Simulation summary

formula & system & method & bond length P-N (the shortest at the defect) [Å] \\
\hline
β-trisilicon tetranitride & P–P complex (P$_{Si}$–P$_{Si}$), Cs geometry, charge q = 0 & PBEsol at r²SCAN's lattice & 1.550 \\